Calculated properties

crystal; system; method; shortest non-bonded adsorbate C to surface Cl distance [angstrom]; largest-magnitude change in C-O bond length on adsorption (signed) [angstrom]
CO2 adsorbed on Si(100)-(2×1), with one Cl on each dimer atom; coverage 0.85 per nm², intact; r2SCAN+rVV10; 3.36; 0.001